Calculated properties

Calculations on rhombohedral ordered InP₀.₂₅Sb₀.₇₅ (R3m, no. 160) with HSE yield a computed band-gap energy of 0.00 eV.
Calculations on orthorhombic As₆Ca₃CoMn₂Ru₃ (F222, no. 22) with GGA-PBEsol yield a computed band-gap energy of 0.00 eV.
Calculations on Y3ScIn4O12 (Pm) with DFT-LDA yield a computed band-gap energy of 2.70 eV.
Calculations on monoclinic ordered Sr₁.₅Ca₁.₅Ge₅ (C2, no. 5) with HSE12s yield a computed band-gap energy of 0.00 eV.
Calculations on orthorhombic lanthanum titanium trioxide (Pnma, no. 62) (applied [010]–[001] shear of +4.5%) with GGA-PBEsol yield a computed band-gap energy of 0.00 eV. As measured, unstrained LaTiO3 (orthorhombic perovskite, Pbnm, Pnma) has a band gap of 0.2 eV.
With TM, we obtain for trigonal Pd₂Se₆Te (P3̄1m, no. 162) a computed band-gap energy of 0.00 eV.
With GGA-PBEsol, we obtain for rhombohedral Cd₆HgTe₇ (R3m, no. 160) a computed band-gap energy of 0.27 eV.
Calculations on monoclinic SeSnTe (C2/m, no. 12) (biaxially strained by +0.5% in the (100) plane) with OFR2 yield a computed band-gap energy of 0.00 eV.